[ωB97X-D3(BJ)] initial complex of Ga(CH₃)F₂ with Al(CH₃)₃ on the gas-phase ligand-exchange pathway to Ga(CH₃)₂F + Al(CH₃)₂F, spin multiplicity 1: scissile Ga–F bond distance = 1.77 Å, Mayer bond index of the Ga-F bond that the reaction cleaves = 0.97, scissile Al–C bond distance = 2.20 Å, Mayer bond index of the Al-C bond that the reaction cleaves = 0.54, Ga-C bond distance (bond that forms during the reaction) = 2.08 Å, Mayer bond order for the gallium–carbon bond established in the course of the reaction = 0.62
[ωB97X-D3(BJ)] initial complex of Ga(C₂H₅)F₂ with Zn(C₂H₅)₂ on the gas-phase ligand-exchange pathway to Ga(C₂H₅)₂F + Zn(C₂H₅)F, spin multiplicity 1: scissile Ga–F bond distance = 1.77 Å, Mayer bond index of the Ga-F bond that the reaction cleaves = 0.88, scissile Zn–C bond distance = 1.98 Å, Mayer bond index of the Zn-C bond that the reaction cleaves = 0.91, Ga-C bond distance (bond that forms during the reaction) = 3.28 Å, Mayer bond order for the gallium–carbon bond established in the course of the reaction = 0.00